r²SCAN ΔSCF run on amorphous InGaZnO4 of low density (4.75 g/cm³), O atom (neighbours Zn at 1.89 Å (which has 3 O), Zn at 1.96 Å (4 O), Zn at 2.00 Å (4 O), Zn at 2.04 Å (4 O); 2.74 Å from the defect) at an O vacancy (charge +2; the missing O was bonded to 1 In and 3 Zn; nearest metals Zn at 2.0 Å, Zn at 2.5 Å, In at 2.5 Å, Zn at 2.9 Å and Zn at 3.2 Å) (remark: not checked against measurements; a learned potential made the glass; without the cell's charged background, about 0.2 eV higher per unit of positive charge) finished: XPS chemical shift ΔEb of the O 1s level relative to its mean in the defect-free film = 0.11 eV
HSE06 ΔSCF on r²SCAN geometries run on non-crystalline In-Zn oxide of metal composition In:Zn = 5:1, O atom (neighbours Zn at 2.03 Å (which has 4 O), In at 2.12 Å (5 O), In at 2.20 Å (6 O), In at 2.38 Å (5 O); 3.1 Å from the defect) at an O vacancy holding one H (charge +1; as H on metal; the missing O was bonded to 3 In; nearest metals In at 1.9 Å, In at 2.0 Å, In at 2.1 Å, In at 3.6 Å and In at 3.7 Å) (remark: not checked against measurements; a learned potential made the glass; without the cell's charged background, about 0.2 eV higher per unit of positive charge) finished: XPS chemical shift ΔEb of the O 1s level relative to its mean in the defect-free film = 0.19 eV
HSE06 ΔSCF run on SiO2-covered GaN(1-100), O atom (bonded to 1 Si at 1.61 Å and 1 Ga at 1.78 Å with an angle of 140°; 2.9 Å from the defect's centre; 1.2 Å into the amorphous SiO2 from the interface) at an N vacancy (charge +1; 0.6 Å into the GaN from the interface) in a stack (remark: atoms' shifts narrowly missed their lab check; one small model of the interface; atoms move off their sites) finished: O 1s chemical shift relative to the same atom in the absence of the defect = 0.75 eV
r²SCAN ΔSCF run on amorphous In-Ga-Zn oxide (In:Ga:Zn = 2:1:2), O atom (neighbours Ga at 1.85 Å (which has 4 O), Zn at 1.86 Å (3 O), Zn at 1.92 Å (4 O); 3.38 Å from the defect) at an O vacancy holding one H (charge +1; as H on metal; the missing O was bonded to 2 In and 1 Zn; nearest metals In at 2.1 Å, Zn at 2.5 Å, Zn at 2.6 Å, In at 2.7 Å and Zn at 3.2 Å) (remark: not checked against measurements; a learned potential made the glass; without the cell's charged background, about 0.2 eV higher per unit of positive charge) finished: XPS chemical shift ΔEb of the O 1s level relative to its mean in the defect-free film = -0.13 eV
HSE06 ΔSCF on r²SCAN geometries run on a-In–Ga–Zn–O with cation ratio In:Ga:Zn = 3:2:1, O atom (neighbours Ga at 1.86 Å (which has 4 O), In at 2.14 Å (5 O), In at 2.17 Å (5 O); 2.06 Å from the defect) at an O vacancy (charge +2; the missing O was bonded to 3 In; nearest metals In at 2.0 Å, In at 2.3 Å, In at 2.4 Å, Ga at 3.1 Å and Ga at 3.4 Å) (remark: not checked against measurements; a learned potential made the glass; without the cell's charged background, about 0.2 eV higher per unit of positive charge) finished: XPS chemical shift ΔEb of the O 1s level relative to its mean in the defect-free film = 0.78 eV
LAK ΔSCF on r²SCAN geometries run on amorphous ZrO2 layer contacted on both sides by Pt(111), O atom (bonded to 1 Pt at 2.05 Å and 2 Zr at 2.07 to 2.14 Å; 2.1 Å into the amorphous ZrO2 from the electrode's outer plane) in a stack (remark: atoms' shifts narrowly missed their lab check; one small model of the interface; the shift's zero is unsure by a few tenths of an eV) finished: O 1s CLS vs. mean BE in a-ZrO2 at 3–5.5 Å from the metal = 0.01 eV
HSE06 ΔSCF on r²SCAN geometries run on monoclinic HfO2 in P21/c, Mg on Hf's site next to interstitial Li, charge -1, atom: O with 1 Li at 2.02 Å, 2 Hf at 2.03 to 2.11 Å and 1 Mg at 2.17 Å, 2.0 Å from the defect (remark: such values missed their lab check) finished: O 1s BE shift referenced to the same crystallographic site in the pristine host = -0.64 eV, O 1s core-level shift with respect to the site-averaged pristine bulk value = -0.90 eV
PBEsol ΔSCF on r²SCAN+rVV10 geometries run on SiO2(101) (α-cristobalite, single SiOH: 4.9 nm⁻²), O atom (in C8H19HfN2O2; bonded to C and Hf; one of 2 alike) of the adsorbed product of the step O-Hf(NEtMe)3* + AcOH → O-Hf(NEtMe)2(OAc)* + HNEtMe (earlier: Hf(NEtMe)4 binds at O-H and loses NEtMe as HNEtMe), coverage 0.61 × 10¹⁴ cm⁻² (remark: not checked against measurements; the product may have lower forms) finished: O 1s BE shift (reference: O attached to C in AcOH vapor) = -0.60 eV
LAK ΔSCF on r²SCAN geometries run on non-crystalline Ga-Zn oxide of metal composition Ga:Zn = 1:2, O atom (of a hydroxyl; neighbours Ga at 1.94 Å (which has 3 O), Ga at 1.99 Å (5 O); H at 0.974 Å; 0.97 Å from the defect) at interstitial H (charge -1; as a hydroxyl; nearest metals Ga at 2.3 Å, Ga at 2.5 Å, Ga at 2.5 Å, Zn at 3.0 Å and Zn at 3.5 Å) (remark: a learned potential made the glass; metals trap two of the electrons, and in HSE06 such forms are almost never as stable as charge +1; without the cell's charged background, about 0.2 eV higher per unit of positive charge) finished: XPS chemical shift ΔEb of the O 1s level relative to its mean in the defect-free film = 0.80 eV
LAK ΔSCF on r²SCAN geometries run on a-In–Ga–Zn–O with cation ratio In:Ga:Zn = 1:3:6, O atom (neighbours Ga at 1.82 Å (which has 4 O), Zn at 1.92 Å (4 O), In at 2.15 Å (5 O); 2.73 Å from the defect) at an O vacancy with one H 2.3 Å away (charge -1; as H on metal; the missing O was bonded to 1 Ga and 3 Zn; the metals nearest to the vacant site are Ga at 1.5 Å, Zn at 1.7 Å, Zn at 1.7 Å, Zn at 2.6 Å and In at 3.4 Å) (remark: not checked against measurements; a learned potential made the glass; metals trap two of the electrons, and in HSE06 such forms are almost never as stable as charge +1; without the cell's charged background, about 0.2 eV higher per unit of positive charge) finished: XPS chemical shift ΔEb of the O 1s level relative to its mean in the defect-free film = -0.32 eV
r²SCAN ΔSCF run on a-In–Ga–Zn–O with cation ratio In:Ga:Zn = 10:1:1, O atom (of a hydroxyl; neighbours Zn at 1.99 Å (which has 5 O), In at 2.25 Å (6 O), In at 2.33 Å (5 O); H at 0.988 Å; 0.99 Å from the defect) at interstitial H (charge +1; as a hydroxyl; nearest metals Zn at 2.5 Å, In at 2.8 Å, In at 2.9 Å, In at 2.9 Å and In at 3.0 Å) (remark: a learned potential made the glass; without the cell's charged background, about 0.2 eV higher per unit of positive charge) finished: XPS chemical shift ΔEb of the O 1s level relative to its mean in the defect-free film = 1.44 eV
LAK ΔSCF on r²SCAN geometries run on Ti3AlC(001)/amorphous HfO2/Ti3AlC(001), O atom (bonded to 4 Hf at 2.03 to 2.46 Å; 3.2 Å from the defect's centre; 4.5 Å into the amorphous HfO2 from the electrode's outer plane) at Cl on O's site (1.9 Å into the amorphous HfO2 from the electrode's outer plane) in a stack (remark: atoms' shifts narrowly missed their lab check; one small model of the interface; the stack's own moments are left out) finished: O 1s chemical shift relative to the same atom in the absence of the defect = 0.19 eV